Computed values

Phosphorus-site carbon in Ti$_{2}$PBi [P6$_{3}$/mmc] (1 in 8) was studied in r2SCAN, where its density of states within about 0.4 eV of the Fermi energy equals 0.566 states/eV per atom. Within r2SCAN, a neutral platinum-site vacancy (next to 2 Si) in Y$_{2}$Pt$_{5}$Si$_{2}$ [P4/mmm] (36-atom cell) is found to have a density of states within about 0.4 eV of the Fermi energy of 0.360 states/eV per atom. Niobium-site vanadium in Nb$_{3}$Ru [Pm$\bar{3}$n] (1 in 24) was studied in r2SCAN+SOC, where its density of states within about 0.4 eV of the Fermi energy equals 0.710 states/eV per atom. Molybdenum-site manganese (site 2 of 4) in MoRu$_{2}$ [P3m1] (25% Mn) was studied in vdW-DF3-opt2, where its density of states within about 0.4 eV of the Fermi energy equals 0.927 states/eV per atom. NiPtAl [Pnma] was studied in HSE06, where its density of states within about 0.4 eV of the Fermi energy equals 0.327 states/eV per atom, its highest zone-center phonon frequency of the computed cell equals 342.8 cm⁻¹ and its E$_{mix}$ (ref. Pt$_{2}$Al and Ni$_{2}$Al, both Pnma) equals -33.96 meV atom⁻¹. Within r2SCAN, a neutral chromium-site vacancy in CrPt$_{5}$As [P4/mmm] (28-atom cell) is found to have a density of states within about 0.4 eV of the Fermi energy of 0.690 states/eV per atom, a spin polarisation in the vicinity of the Fermi level of 46.89 %, a net magnetic moment of the simulation cell (spin only) of 9.052 Bohr magnetons and a highest spin magnetic moment among all atomic sites of 3.248 Bohr magnetons. Within PBEsol, germanium-site silicon in Ni$_{5}$SnGe [P4/mmm] (1 in 4) (remark: doubtful: the average over energy may be far from the value at the Fermi level itself, and can even change the other way) is found to have a density of states within about 0.4 eV of the Fermi energy of 0.455 states/eV per atom. Within HSE12s, a neutral indium antisite on the platinum site in Rh$_{2}$PtIn [I4/mmm] (32-atom cell) is found to have a density of states within about 0.4 eV of the Fermi energy of 0.666 states/eV per atom.